C16H22La2O14P4 in P-1
functional: r2SCAN+rVV10
shear modulus: 15.0 GPa
elastic modulus: 39.2 GPa
transverse contraction ratio: 0.31
density: 2.39 g/cc
bulk modulus: 32.2 GPa
A^U: 1.2

Zr2Pd2Cu2InAl in P-4m2
functional: DFT-r2SCAN
shear modulus: 43.9 GPa
elastic modulus: 120 GPa
transverse contraction ratio: 0.36
density: 8.38 g/cc
bulk modulus: 145 GPa
A^U: 1.5

tetragonal CaCrCoP₂ in #119
functional: DFT-r2SCAN
shear modulus: 47.2 GPa
elastic modulus: 114 GPa
transverse contraction ratio: 0.21
density: 4.45 g/cc
bulk modulus: 57.4 GPa
A^U: 2.1

Ti2PdPtCu2In2 in P-4m2
functional: DFT-r2SCAN
shear modulus: 33.0 GPa
elastic modulus: 92.4 GPa
transverse contraction ratio: 0.40
density: 9.93 g/cc
bulk modulus: 154 GPa
A^U: 7.9

tetragonal La₄CoRu₃Si₄ in #115
functional: DFT-r2SCAN
shear modulus: 42.0 GPa
elastic modulus: 104 GPa
transverse contraction ratio: 0.24
density: 6.73 g/cc
bulk modulus: 53.5 GPa
A^U: 2.4

C12H14N4O3 in P-1
functional: r2SCAN+rVV10
shear modulus: 4.9 GPa
elastic modulus: 12.9 GPa
transverse contraction ratio: 0.33
density: 1.46 g/cc
bulk modulus: 12.1 GPa
A^U: 2.7

LaPdAuZn in R3m
functional: DFT-r2SCAN
shear modulus: 29.8 GPa
elastic modulus: 80.3 GPa
transverse contraction ratio: 0.35
density: 9.84 g/cc
bulk modulus: 86.9 GPa
A^U: 0.12

tetragonal Y₂Pd₂Au in #127
functional: DFT-r2SCAN
shear modulus: 24.1 GPa
elastic modulus: 66.9 GPa
transverse contraction ratio: 0.39
density: 9.26 g/cc
bulk modulus: 99.9 GPa
A^U: 2.6

tetragonal Sr₃Ag₂In in #123
functional: DFT-r2SCAN
shear modulus: 16.4 GPa
elastic modulus: 41.8 GPa
transverse contraction ratio: 0.28
density: 5.33 g/cc
bulk modulus: 31.0 GPa
A^U: 0.18

trigonal BaSnV₂O₈ in #147
functional: DFT-r2SCAN
shear modulus: 28.9 GPa
elastic modulus: 65.3 GPa
transverse contraction ratio: 0.13
density: 4.33 g/cc
bulk modulus: 25.2 GPa
A^U: 1.3

K3BiAs6Se12 in P-3
functional: r2SCAN+rVV10
shear modulus: 11.8 GPa
elastic modulus: 29.4 GPa
transverse contraction ratio: 0.25
density: 4.56 g/cc
bulk modulus: 17.9 GPa
A^U: 0.78

trigonal Rh₂Ir₇ in #162
functional: DFT-r2SCAN
shear modulus: 224 GPa
elastic modulus: 556 GPa
transverse contraction ratio: 0.24
density: 20.3 g/cc
bulk modulus: 358 GPa
A^U: 0.19

cubic perovskite CsSrCl₃
functional: r2SCAN+rVV10
shear modulus: 12.2 GPa
elastic modulus: 31.4 GPa
transverse contraction ratio: 0.29
density: 3.05 g/cc
bulk modulus: 24.9 GPa
A^U: 2.8

monoclinic LiFe(SeO₄)₂ in #12
functional: r2SCAN+U
shear modulus: 34.4 GPa
elastic modulus: 81.3 GPa
transverse contraction ratio: 0.18
density: 3.96 g/cc
bulk modulus: 30.0 GPa
A^U: 2.3

orthorhombic FeP₄ in #20
functional: DFT-r2SCAN
shear modulus: 131 GPa
elastic modulus: 303 GPa
transverse contraction ratio: 0.16
density: 4.24 g/cc
bulk modulus: 146 GPa
A^U: 0.47
measured: density = 4.22 g/cm³ (orthorhombic high-pressure (p), 298 K, X-ray density)

tetragonal Zr₂RuCu in #123
functional: DFT-r2SCAN
shear modulus: 51.3 GPa
elastic modulus: 139 GPa
transverse contraction ratio: 0.35
density: 8.32 g/cc
bulk modulus: 157 GPa
A^U: 0.86